crystal; space group; theory; density of states within about 0.4 eV of the Fermi level [states/eV per atom]; largest spin moment on one atom [μB]
CoCs2F5; No. 123; LDA; 0.708; 2.219